DFT results

We ran r²SCAN on WVSi4 [No. 129] and found that its phonon-limited basal-plane resistivity at 300 K is 14.36 micro-ohm cm, its phonon-limited electrical resistivity ρc at 300 K is 42.27 micro-ohm cm, its electron-phonon coupling constant λ is 0.194 and its electronic MFP λe (T = 300 K) is 12.89 nm. We ran GGA-PBEsol on Mg2TaIn [P4/mmm] (on the lattice of Mg2HfIn) and found that its phonon-limited basal-plane resistivity at 300 K is 15.72 micro-ohm cm, its phonon-limited electrical resistivity ρc at 300 K is 15.45 micro-ohm cm, its electron-phonon coupling constant λ is 0.173 and its electronic MFP λe (T = 300 K) is 13.14 nm.